Simulation summary

| crystal | method | binding energy [eV] | memory window [V] | log10 retention time (s) | log₁₀ of the erasing time in s |
|---|---|---|---|---|---|
| three-coordinated vacancy in the HfO<sub>2</sub> layer of a HfO<sub>2</sub> (3 nm)/SiO<sub>2</sub> (3.5 nm) stack | VASP (PBEsol, Makov-Payne) | 0.000 | 4.24 | 6.93 | -1.01 |